| Crystal | Space group | Theory | Remark | Energy of mixing ΔE_mix (reference states: InAs and GaAs, both in space group P42/mnm) [meV atom⁻¹] |
|---|---|---|---|---|
| GaInAs2 | No. 65 | r2SCAN+D3(BJ) | doubtful: it includes the strain energy of another functional's geometry | 15.21 |